Calculated properties

| formula | space group | case | functional | remark | result |
|---|---|---|---|---|---|
| rutile-type TiO2 | - | (101) film strained 50% of the way to the lattice of WO2, space group P1, the ideal rutile cell's axes | PBEsol | the same calculation in PBEsol on the r2SCAN+rVV10 structure missed its lab check | ε∞ along a 6.64; optical dielectric constant along the b axis 6.81; high-frequency dielectric constant along c 8.55 |
| trinickel aluminide | Pm-3m | oxygen in an interstitial position, p(O2) = 1 bar, compound formation neglected | r2SCAN | not checked against measurements; run without spin, though r2SCAN would give the crystal moments | log₁₀ solubility of O (O/host atomic ratio) at 800 °C -2.9 |